First-principles data

- Ag2AlBO4 (I-4), (101) surface, Ag termination above O and, on the other side, BO termination above O: DFT-r2SCAN surface energy γ̄ (mean of top and bottom surfaces) 0.61 J/m^2, E − E_VBM of occupied surface states 0.22 eV, unoccupied surface-state depth (E_c − E_ss) 0.30 eV, isotropic part of the mean tensile surface stress 0.3 N/m
- NiAu2F8 (P21/c), (010) surface, F termination above AuF2 (out of AuF3), F (out of AuF3) and Ni: r2SCAN+U site-projected magnetic moment of the outermost Ni atoms 1.72 μ_B
- La2Mo3O12 (P-421m), V_Mo⁰ center, site 4e at 0.21 0.71 0.64, Mo-rich: DFT-r2SCAN formation enthalpy 11.47 eV
- MgGa2SiAs4 (I-42m), V_Ga center: r2SCAN with HSE06 band edges (remark: further charges may be stable) emission linewidth at 300 K for hole capture by the 0 charge state 0.37 eV
- Ti3O5 (C2/m), (010) surface, Ti3O5 termination above Ti3O5: r2SCAN+U mean in-plane tensile surface stress 1.2 N/m
- Ti2VO6 (P42/mnm), (100) surface, ending in 3 O over Ti2V: r2SCAN+U vertical relaxation of surface oxygen (negative towards the centre of the slab) 0.06 Å
- Mg2Ir5GeB2 (P4/mbm), V_Ir⁰ center, site 8j at 0.07 0.21 0.5, Ir-rich: DFT-r2SCAN formation enthalpy 1.75 eV
- ZnPtF6 (R-3), Li_Zn center: DFT-HSE06 (remark: further charges may be stable) (−1/0) CTL above the VBM 0.66 eV, (−1/0) CTL below the CBM 3.70 eV